Calculated properties

monoclinic Ba₇Au₂N₂ (space group C2/m, No. 12) / DFT-r2SCAN / product of resistivity and electron mean free path along the least favourable axis: 75.6 ×10⁻¹⁶ Ω m² / spin polarization of the current: 21 %
monoclinic Ni₃Mn(PO₄)₄ (space group Pm, No. 6) / r²SCAN+U / product of resistivity and electron mean free path along the least favourable axis: 359 ×10⁻¹⁶ Ω m² / spin polarization of the current: 100 %
orthorhombic ZrTi₂ (space group Cmcm, No. 63) / DFT-r2SCAN / product of resistivity and electron mean free path along the least favourable axis: 23.8 ×10⁻¹⁶ Ω m²
Sr6P3S (space group P21/c) / r²SCAN+rVV10 / product of resistivity and electron mean free path along the least favourable axis: 474 ×10⁻¹⁶ Ω m² / spin polarization of the current: 48 %
rhombohedral AgTi₄S₈ (space group R-3m, No. 166) / DFT-r2SCAN / product of resistivity and electron mean free path along the least favourable axis: 424 ×10⁻¹⁶ Ω m²
hexagonal Pd₃AgAu₃ (space group P6₃/m, No. 176) / DFT-r2SCAN / product of resistivity and electron mean free path along the least favourable axis: 15.8 ×10⁻¹⁶ Ω m²
tetragonal Ta₃Nb₄Ru (space group P4/mmm, No. 123) / DFT-r2SCAN / product of resistivity and electron mean free path along the least favourable axis: 16.7 ×10⁻¹⁶ Ω m²
rhombohedral Mn₂Sb₃ (space group R-3c, No. 167) / DFT-r2SCAN / product of resistivity and electron mean free path along the least favourable axis: 48.2 ×10⁻¹⁶ Ω m²
orthorhombic CaY₃Au₂ (space group Pmc2₁, No. 26) / DFT-r2SCAN / product of resistivity and electron mean free path along the least favourable axis: 66.8 ×10⁻¹⁶ Ω m²
orthorhombic La₂CuAl₃ (space group Fmmm, No. 69) / DFT-r2SCAN / product of resistivity and electron mean free path along the least favourable axis: 26.4 ×10⁻¹⁶ Ω m²
monoclinic MgAg₆Al₃ (space group P2₁/m, No. 11) / DFT-r2SCAN / product of resistivity and electron mean free path along the least favourable axis: 17.9 ×10⁻¹⁶ Ω m²
Ta2RuPt (space group P4/mmm) / DFT-r2SCAN / product of resistivity and electron mean free path along the least favourable axis: 6.87 ×10⁻¹⁶ Ω m²
YScSbTe (space group R3m) / r²SCAN+rVV10 / product of resistivity and electron mean free path along the least favourable axis: 56.9 ×10⁻¹⁶ Ω m² / spin polarization of the current: -3 %
orthorhombic La₂Pt₉Ga (space group Cmmm, No. 65) / DFT-r2SCAN / product of resistivity and electron mean free path along the least favourable axis: 20.5 ×10⁻¹⁶ Ω m²
monoclinic CaLa₂Pd₄Ga₂ (space group C2/m, No. 12) / DFT-r2SCAN / product of resistivity and electron mean free path along the least favourable axis: 26.8 ×10⁻¹⁶ Ω m²
BaRh2Sn2 (space group P21/c) / DFT-r2SCAN / product of resistivity and electron mean free path along the least favourable axis: 53.5 ×10⁻¹⁶ Ω m²
BaMg6Sn4 (space group P-6m2) / DFT-r2SCAN / product of resistivity and electron mean free path along the least favourable axis: 118 ×10⁻¹⁶ Ω m²
YPdPtAl (space group P-3m1) / DFT-r2SCAN / product of resistivity and electron mean free path along the least favourable axis: 20.1 ×10⁻¹⁶ Ω m²
LaIr (space group Cmcm) / DFT-r2SCAN / product of resistivity and electron mean free path along the least favourable axis: 104 ×10⁻¹⁶ Ω m²
tetragonal Sr₃Fe₂TiO₉ (space group P4/mmm, No. 123) / r²SCAN+U / product of resistivity and electron mean free path along the least favourable axis: 140 ×10⁻¹⁶ Ω m² / spin polarization of the current: 100 %
EuIn4 (space group C2/m) / DFT-r2SCAN / product of resistivity and electron mean free path along the least favourable axis: 30.4 ×10⁻¹⁶ Ω m² / spin polarization of the current: 2 %
La3RhSb (space group Pnma) / r²SCAN+rVV10 / product of resistivity and electron mean free path along the least favourable axis: 51.2 ×10⁻¹⁶ Ω m²
hexagonal La₃PtAl₃Ge₂ (space group P-62m, No. 189) / DFT-r2SCAN / product of resistivity and electron mean free path along the least favourable axis: 25.5 ×10⁻¹⁶ Ω m²
trigonal Mn₂Ni₄Zn₃ (space group P-3m1, No. 164) / DFT-r2SCAN / product of resistivity and electron mean free path along the least favourable axis: 12.2 ×10⁻¹⁶ Ω m² / spin polarization of the current: 73 %